Crystal & Symmetry & expt. & Theory & Result \\
\hline
Cs2LiLuI6 & #225 & - & r2SCAN & density ρ 4.73 g cm⁻³; ΔE vs. competing phases 10 meV per atom; cohesive energy 3.12 eV per atom \\
K4BeAs2 & R-3m & - & r2SCAN+rVV10 & density ρ 2.22 g cm⁻³; ΔE vs. competing phases -48 meV per atom; cohesive energy 2.51 eV per atom \\
Sr2SbBr & #166 & - & r2SCAN+rVV10 & density ρ 4.33 g cm⁻³; ΔE vs. competing phases 45 meV per atom; cohesive energy 3.74 eV per atom \\
lithium zinc antimonide & #216 & LiZnSb (GaGeLi type, P63mc): density 5.222 g/cm³ & r2SCAN & density ρ 5.28 g cm⁻³; ΔE vs. competing phases -48 meV per atom; cohesive energy 2.32 eV per atom \\
KLuSe2 & #166 & - & r2SCAN+rVV10 & density ρ 5.62 g cm⁻³; ΔE vs. competing phases -178 meV per atom; cohesive energy 4.71 eV per atom \\
antiperovskite La3InN & #221 & density 6.821 g/cm³ (cubic, calculated from X-ray lattice parameter) & r2SCAN & density ρ 6.67 g cm⁻³; ΔE vs. competing phases -79 meV per atom; cohesive energy 4.83 eV per atom; Fermi-level density of states 0.44 per eV per atom \\
ErNiH3 & #221 & - & r2SCAN & density ρ 9.10 g cm⁻³; ΔE vs. competing phases 86 meV per atom; Fermi-level density of states 0.14 per eV per atom \\
Li2CdZnP2 & #160 & - & r2SCAN & density ρ 4.09 g cm⁻³; ΔE vs. competing phases 17 meV per atom; cohesive energy 2.68 eV per atom \\
fluorite-type ScH2 & Fm-3m & density 2.851 g/cm³ (CaF2 type, 298 K) & r2SCAN & density ρ 2.89 g cm⁻³; ΔE vs. competing phases -33 meV per atom; cohesive energy 3.65 eV per atom; Fermi-level density of states 0.22 per eV per atom \\
lithium antimony hexafluoride & #225 & - & r2SCAN & density ρ 3.39 g cm⁻³; ΔE vs. competing phases 15 meV per atom; cohesive energy 3.90 eV per atom \\
OsBi2 & Pnnm & - & r2SCAN & density ρ 13.89 g cm⁻³; ΔE vs. competing phases 385 meV per atom; cohesive energy 3.84 eV per atom \\
Rb2SiF6 & Fm-3m & density 3.332 g/cm³ & r2SCAN & density ρ 3.50 g cm⁻³; ΔE vs. competing phases -85 meV per atom; cohesive energy 4.69 eV per atom \\
Tl2CdGeSe4 & #121 & density 6.995 g/cm³ (tetragonal, calculated from X-ray lattice parameters) & r2SCAN+rVV10 & density ρ 7.01 g cm⁻³; cohesive energy 3.14 eV per atom \\
tripotassium hexafluorogallate & #225 & - & r2SCAN & density ρ 3.04 g cm⁻³; ΔE vs. competing phases 24 meV per atom; cohesive energy 4.10 eV per atom \\
barium zinc niobium oxide & #164 & density 6.511 g/cm³ (1:2 ordered hexagonal perovskite, theoretical density from lattice parameters) & r2SCAN & density ρ 6.49 g cm⁻³; ΔE vs. competing phases -24 meV per atom; cohesive energy 6.06 eV per atom \\
RbCu2TaTe4 & #40 & - & r2SCAN+rVV10 & density ρ 6.08 g cm⁻³; ΔE vs. competing phases -5 meV per atom; cohesive energy 3.96 eV per atom \\
sodium hexafluorotantalate & #225 & - & r2SCAN & density ρ 3.62 g cm⁻³; ΔE vs. competing phases -67 meV per atom; cohesive energy 5.26 eV per atom \\
Li2GeF6 & P42/mnm & - & r2SCAN+rVV10 & density ρ 3.73 g cm⁻³; ΔE vs. competing phases -78 meV per atom; cohesive energy 4.41 eV per atom \\
NaSbSe2 & #166 & NaSbSe2 (β, NaCl type, high-temperature modification, Fm-3m): density 4.68 g/cm³ (directly measured, not X-ray density) & r2SCAN+rVV10 & density ρ 4.95 g cm⁻³; ΔE vs. competing phases 24 meV per atom; cohesive energy 3.06 eV per atom \\
zirconium orthogermanate & #88 & - & r2SCAN & density ρ 6.02 g cm⁻³; ΔE vs. competing phases -15 meV per atom; cohesive energy 6.29 eV per atom \\
Na2Mg(CO3)2 & R-3 & density 2.729 g/cm³ (288 K) & r2SCAN & density ρ 2.77 g cm⁻³; ΔE vs. competing phases -9 meV per atom; cohesive energy 5.32 eV per atom \\
KScO2 & #166 & density 3.46 g/cm³ (α-NaFeO2 type, powder) & r2SCAN & density ρ 3.53 g cm⁻³; ΔE vs. competing phases -108 meV per atom; cohesive energy 5.66 eV per atom \\
dipotassium hexafluorotitanate & #164 & density 3.012 g/cm³ (relative density) & r2SCAN+rVV10 & density ρ 3.17 g cm⁻³; ΔE vs. competing phases -65 meV per atom; cohesive energy 4.92 eV per atom \\
Sr2BiCl & #166 & - & r2SCAN+rVV10 & density ρ 5.03 g cm⁻³; ΔE vs. competing phases 135 meV per atom; cohesive energy 3.66 eV per atom \\